Simulation summary

When a Co-for-Mo substitution in hexagonal molybdenum ditelluride is calculated with HSE06 (remark: this charge state isn't settled), the nearest-neighbour Co–Te distance, charge state +1 is 2.60 Å, the cobalt displacement from the lattice site in the +1 charge state is 0.16 Å, the nearest-neighbour Co–Te distance, charge state 0 is 2.60 Å, the cobalt displacement from the lattice site in the 0 charge state is 0.06 Å, the nearest-neighbour Co–Te distance, charge state -1 is 2.61 Å and the cobalt displacement from the lattice site in the -1 charge state is 0.04 Å.
When Co on Mg's site in Mg3CdTe4 (P-43m) (an ordered alloy) is calculated with r²SCAN+rVV10, the nearest-neighbour Co–Te distance, charge state +1 is 2.58 Å, the cobalt displacement from the lattice site in the +1 charge state is 0.01 Å, the nearest-neighbour Co–Te distance, charge state 0 is 2.62 Å, the cobalt displacement from the lattice site in the 0 charge state is 0.01 Å, the nearest-neighbour Co–Te distance, charge state -1 is 2.60 Å and the cobalt displacement from the lattice site in the -1 charge state is 0.14 Å.